Formula & Symmetry & System & Method & VBM depth below vacuum [eV] \\
\hline
Al3As2Sb & P3m1 & (11-20) surface, 4.1 Å film & GGA-PBE & 5.44 \\